DFT results

tetragonal TbTi2Ga4 (space group No. 139) / v2-sregTM / density of states within about 0.4 eV of the Fermi level 1.161 states/eV per atom / spin polarisation near the Fermi level -33.05 % / largest spin moment on one atom 5.811 μB
HfAu5 (space group C2/m), (100) surface, 13.2 Å film / HSE06 / density of states within about 0.2 eV of the Fermi level 0.363 states/eV per atom
Ba4Te2PS7 (space group Cm), middle pair / HSE06 (remark: doubtful: the reference from which the result counts may be unsound) / interaction energy of the pair (negative for attraction) -0.964 eV
(10-11)-oriented hexagonal Sc2Se surface (space group No. 194), 8.9 Å thick / r²SCAN / mean distance to the nearest neighbour 2.676 Å / distance between the film's outermost nuclei 7.481 Å / shortest distance between two atoms 2.612 Å
monoclinic Zr3PdZn8 (space group No. 8), neutral Zr vacancy defect (next to 3 Pd, 12 Zn and 1 Zr), 36-atom simulation cell / LDA / density of states within about 0.4 eV of the Fermi level 0.615 states/eV per atom
hexagonal Ti4ZnN3 (space group No. 194) / v2-sregTM / density of states within about 0.4 eV of the Fermi level 0.466 states/eV per atom
tetragonal Pt2CuAl (space group No. 123) / rVV10 / density of states within about 0.4 eV of the Fermi level 0.211 states/eV per atom
orthorhombic ordered RbI1.75Cl0.25 (space group No. 38) / r²SCAN+rVV10 / calculated band gap 1.67 eV